First-principles data

According to PBEsol, HgMg4Te5 (R3m) has an atomic volume of 34 Å³ per atom. At the PBEsol level, Ti3Si5C8 (P3m1) shows an atomic volume of 11 Å³ per atom. At the PBEsol level, Rb2VBr5 (No. 107) shows an atomic volume of 35 Å³ per atom. According to PET-OMat-S (machine-learned potential), HfTi2Al2N5 (No. 166) has an atomic volume of 10 Å³ per atom.